beta-Y$_2$Si$_2$O$_7$, Pt substitutional on Si (PtSi), 1/6 substitution
functional: DFT-HSE06
lattice constant a: 6.759 angstrom
unit-cell edge length b: 8.987 angstrom
lattice parameter c: 4.926 angstrom
average distance from the dopant site to its 4 nearest neighbors: 1.925 angstrom
volume change per atom: 2.579 %

BaAu$_5$ [No. 191], (10$\bar{1}$0) face, 4.0 Å thick
functional: HISS
remark: doubtful
electronic density of states near the Fermi level (within about 0.2 eV): 0.214 states/eV per atom

Ta4Nb2TiC7 [Cm], neutral C vacancy (site 7 of 7), 42-atom cell, from the pure elements
functional: DFT-HSE06
remark: doubtful: it includes the strain energy of another functional's geometry
formation energy: 0.39 eV

TaMoSi [No. 62]
functional: PET-MAD-S 1.6 (machine-learned potential)
average volume per atom: 15.4 Å³/atom